With scalar-relativistic r2SCAN, we obtain for a neutral Mn atom interacting with a neutral Pd atom in vacuum (putative electronic ground state) a highest occupied orbital eigenvalue ε<sub>H</sub> at 2 Å of -4.67 eV.